{"compound": "Ge(100)-(2×1) with coadsorbed SH and H (one pair per dimer, all SH along one edge of the dimer row)", "system": "band of the rock of CH3 bonded to N (the 2nd highest in wavenumber of 3 such; 3 modes per cell) at the reacting site after the step S-H* + Hf(NMe2)4 → S-Hf(NMe2)3* + HNMe2, 1.3 nm² surface cell", "method": "r²SCAN+rVV10", "remark": "not checked against measurements; the product may have lower forms", "infrared band strength per cell for out-of-plane polarisation [km/mol]": 5.3}
{"compound": "HZO", "space_group": "Pc", "system": "substitutional S impurity at the O site (S(O)), at an O site coordinated by 2 Hf and 2 Zr (mean distance 2.19 Å), magnetic moment 1 μB in charge state +5 and 0 μB in charge state +4, metastable configuration in charge state +4", "method": "DFT (r2SCAN)", "remark": "it has rearranged away from the named sites; one charge is never the lowest (negative U); an unsure charge correction; a lower structure may be missing; the host also self-traps holes; such energies were too low in their lab check", "vertical optical ionization energy, hole to the valence band, initial charge state +5 [eV]": 2.50}
{"compound": "trinickel silicide", "space_group": "Pm-3m", "system": "interstitial I (I(i)), kick-out configuration with I on the Si site, in equilibrium with 1 bar HI and 1 bar H2, provided no compound precipitates", "method": "PBEsol on rescaled r²SCAN geometries", "remark": "not checked against measurements; the lowest interstitial has a host atom off its site, which may take a high barrier to reach; the whole cell distorts with the interstitial, so it may depend much on the cell's size; the small cell strains the interstitial, raising its energy", "log₁₀ solubility of I (I/host atomic ratio) at 100 °C": -104.7, "log₁₀ solubility of I (I/host atomic ratio) at 400 °C": -59.9, "log₁₀ solubility of I (I/host atomic ratio) at 800 °C": -39.0}
{"compound": "non-crystalline Si2N2O carrying NH2 (1.7 per nm²), OH (3.4 per nm²) and NH (3.4 per nm²)", "system": "recoil ejection of Si(NH2) from the surface, Si(NH2) launched outward along the surface normal with 21.56 eV, all its atoms moving at one velocity, 2 Si-O and 1 Si-N surface bonds, Si 2.33 Å below the highest atom, 1.18 nm² cell at 0 K, single run", "method": "r²SCAN molecular dynamics", "remark": "a learned potential made the glass", "Si(NH2) displacement along the outward normal at t = 5.59 fs [Å]": 0.530, "Si(NH2) displacement along the outward normal at t = 11.47 fs [Å]": 1.02, "Si(NH2) displacement along the outward normal at t = 19.14 fs [Å]": 1.52, "Si(NH2) displacement along the outward normal at t = 29.23 fs [Å]": 2.06, "Si(NH2) displacement along the outward normal at t = 39.73 fs [Å]": 2.54, "Si(NH2) displacement along the outward normal at t = 51.73 fs [Å]": 3.02}
{"compound": "fluorinated β-Ga2O3 (010) surface with an F coverage of 11.6 nm⁻²", "system": "ligand transfer F* + B(OCH3)3 → OCH3* + BF(OCH3)2, which hands OCH3 to a top Ga atom (originally bonded to 3 F and 2 O), 1.37 nm² supercell", "method": "RPBE//r²SCAN+rVV10", "remark": "r2SCAN+rVV10 missed its lab check on barriers; a higher saddle may lie on the way; a lower path may exist; the saddle may be that of another motion; the surface is metastable, as it has a lower form", "intrinsic barrier from the adsorbed state [eV]": 1.33, "transition-state energy vs. reactants at infinite separation [eV]": 1.19, "barrier for the reverse step, starting from the adsorbed products [eV]": 0.05, "maximum energy climb along the path through desorption, from any state to a later one [eV]": 1.33}
{"compound": "intermediate no. 3 in the aqueous reaction of the OH⁻ anion that cleaves the Si-Ge bond of SiF3-Ge(SiH3)3, a SiGe cluster model", "system": "3 further explicit waters, etchant at 1 mol/L, associative path; at this point: with the bond broken and a new group on the center", "method": "ωB97M-V/SMD//B3LYP-D4", "partial charge on the central Si from IAO population analysis [e]": 2.03, "IAO charge q(Ge) of the leaving atom [e]": -0.63}
{"compound": "atomic fluorine occupying a subsurface interstice of the stepped Rh(211) facet", "system": "energetically most favourable site up to 2.15 Å into the slab, at 1.4 F atoms per square nanometre", "method": "rev-vdW-DF2", "remark": "a host atom moved far off its site", "F vib. freq. (fixed host, min. of 3 modes) [cm⁻¹]": 174, "F vib. freq. (fixed host, 2nd highest of 3 modes) [cm⁻¹]": 177, "highest of the three F normal-mode frequencies in a rigid host [cm⁻¹]": 308}
{"compound": "4H-silicon carbide", "system": "substitutional Ag impurity at the Si site (Ag(Si)), 4H polytype, Si(h) site, q = 0, S = 3/2, ~C_3v", "method": "DD-PBE0 on HSE06 geometries", "total spin population on the Ag atoms [electrons]": 0.47, "total spin population on the C atoms [electrons]": 2.30, "total spin population on the Si atoms [electrons]": 0.22}
{"compound": "wurtzite Al0.67Sc0.33N (0001) film on a Mo(110) bottom contact and under a W(110) top contact, electrodes shorted", "system": "8 cation planes thick, ordered alloy with zigzag chains of the rarer cation, bcc Mo and bcc W strained to fit the film, abrupt single-domain model, polarized away from the top interface", "method": "TASK on r²SCAN+rVV10 geometries", "remark": "the same calculation in HSE06 missed its lab check", "electron Schottky barrier height with polarization pointing away from the interface [eV]": 1.29, "electron Schottky barrier height with polarization pointing toward the interface [eV]": 1.77, "Φ_p (P pointing away from the interface) [eV]": 2.68, "Φ_p (P pointing toward the interface) [eV]": 2.21}
{"compound": "gas-phase protolysis Rh(C2H4)2(acac) + HBr → Rh(C2H4)2Br + Hacac", "system": "Hacac: acetylacetone (enol), acac: acetylacetonate", "method": "transition-state theory with Eckart tunneling on ωB97M-V//ωB97X-D3(BJ)", "remark": "this method missed its lab check on rates", "log10 P_rxn (per collision, T = 100 °C, high-pressure limit)": -5.9, "log10 P_rxn (per collision, T = 200 °C, high-pressure limit)": -5.5, "log10 P_rxn (per collision, T = 300 °C, high-pressure limit)": -5.2, "log10 P_rxn (per collision, T = 400 °C, high-pressure limit)": -5.0}
{"compound": "uncovered (110) face of tungsten", "system": "O atom (bonded to 3 W of the surface) of the adsorbed product of the step OH* → O* + H* (earlier: OH is adsorbed alone), at a coverage of 0.88/nm²", "method": "RPBE ΔSCF on r²SCAN+rVV10 geometries", "remark": "not checked against measurements; the product may have lower forms", "shift in O 1s core ionisation energy (binding energy plus adsorbate-free surface work function) relative to oxygen attached to 2 H in H2O gas [eV]": -4.65}
{"compound": "clean α-Al2O3(1-102)", "system": "N atom (bonded to 2 H and C, and to Al of the surface; donating an H bond to O) of intact adsorbed aniline, at a coverage of 0.82/nm²", "method": "r²SCAN ΔSCF on r²SCAN+rVV10 geometries", "remark": "not checked against measurements", "ΔE_B(N 1s) relative to N bound to 2 H and C in aniline vapor [eV]": 0.56, "initial-state part of the N 1s shift (relative to N bonded to 2 H and C in gaseous aniline) [eV]": 1.66, "final-state (screening) part of the N 1s shift (relative to N bonded to 2 H and C in gaseous aniline) [eV]": -1.10}